DFT results

rev-vdW-DF2 on r2SCAN+rVV10 geometries predicts that one H2 molecule in Ta3N5 in non-crystalline form (most stable site in a single supercell, center 2.48 Å from the nearest unperturbed host atom, shortest guest–host distance d(H–N) = 2.41 Å) (remark: not checked against measurements; a learned potential made the glass; for the intact gas, which may also react with the glass) has a solution energy E_sol (gas-phase reference, negative = bound) of 0.22 eV.
r²SCAN predicts that a P interstitial defect in trinickel silicide (Ni3Si) [Pm-3m, no. 221] (energetically preferred site, P with 6 Ni and 2 Si neighbors, referenced to P2 gas) (remark: not checked against measurements; the small cell strains the interstitial, raising its energy) has a heat of solution without zero-point correction of 1.99 eV and a dissolution energy including zero-point vibrational energy of 2.04 eV.
RPBE on r2SCAN geometries predicts that Cr on Ti's site in TiSi [Pnma] (rich limits set by the pure elements or spontaneous vacancies, ignoring other compounds) (remark: not checked against measurements) has a heat of solution of bulk chromium at the Ti-rich limit of 1.69 eV and a heat of solution of bulk chromium at the Si-rich limit of 0.22 eV.
PBEsol on r2SCAN geometries gives vanadium at the Zr position in zirconium diboride (ZrB2) [P6/mmm, no. 191] (remark: not checked against measurements; may not be converged with the cell's size) a heat of solution of vanadium (references: bulk V and bulk Zr) of 1.90 eV.
HSE06 on r2SCAN geometries gives an extra W atom in amorphous Ga2O3 (charge +5, Fermi level at mid-gap, mean over cells' lowest sites) (remark: not checked against measurements; a learned potential made the glass; charge or spin leaves the guest in some cells) a solution energy relative to a free W atom of -11.16 eV.
r²SCAN gives Li on Al's site in Ti2AlN [P63/mmc] (remark: not checked against measurements) a heat of solution of lithium (references: bulk Li and bulk Al) of 1.65 eV.
RPBE on rescaled r2SCAN geometries gives Cl trapped at a vacancy in Ti [P63/mmc] (Cl next to 5 Ti, including the vacancy's formation, Cl taken from Cl2 gas) (remark: not checked against measurements) a heat of solution without zero-point correction of 0.92 eV and an impurity solution energy after r2SCAN zero-point correction of 0.95 eV.
r²SCAN gives Sc at the Cu position in copper dialuminide (CuAl2) [I4/mcm, no. 140] (rich limits from the elemental reference phases or the onset of spontaneous vacancy formation, neglecting secondary compound phases) (remark: not checked against measurements) a heat of solution of bulk scandium at the Cu-rich limit of 1.70 eV and a heat of solution of bulk scandium at the Al-rich limit of 1.22 eV.
r²SCAN gives an O interstitial defect in dimolybdenum carbide (Mo2C) [Pbcn, no. 60] (ground-state interstitial configuration, 4 Mo nearest neighbours of O, C host atoms displaced from ideal positions, H2O source with H2 by-product) (remark: not checked against measurements; the lowest interstitial has a host atom off its site, which may take a high barrier to reach; in the undisturbed crystal it would dissolve less, bind to vacancies more strongly and perhaps move faster) a heat of solution without zero-point correction of 2.01 eV and a dissolution energy including zero-point vibrational energy of 1.82 eV.
r²SCAN gives an extra Mg atom in amorphous WO3 (charge +2, Fermi level at mid-gap, mean over cells' lowest sites) (remark: not checked against measurements; a learned potential made the glass) a solution energy referenced to bulk Mg of -6.88 eV and a solution energy relative to a free Mg atom of -8.59 eV.
RPBE on r2SCAN geometries gives Au on Al's site in OsAl [Pm-3m] (rich limits set by the pure elements or spontaneous vacancies, ignoring other compounds) (remark: not checked against measurements) a heat of solution of bulk gold at the Os-rich limit of 2.14 eV and a heat of solution of bulk gold at the Al-rich limit of 2.87 eV.